Task: estimate the HSE12s result for Mg3Zn2CdSe3Te3 (Cm).
Answer: theoretical minimum direct band gap 2.297 eV